r²SCAN+rVV10 predicts that CsGeP (P6_3mc, hexagonal) has an E_f of -0.34 eV per atom.
r2SCAN gives Ni6In2C (Fm-3m, cubic) an E_f of -0.11 eV per atom.
r2SCAN predicts that LaMoO4F (C2/m) has an E_f of -3.04 eV per atom.
r2SCAN gives La2AgAuGe2 (P-6m2, hexagonal) an E_f of -0.84 eV per atom.